Simulation summary

At the r2SCANh level, Na$_{2}$BeGeO$_{4}$ (I$\bar{4}$, no. 82) shows a volume of 11.0 Å³ per atom.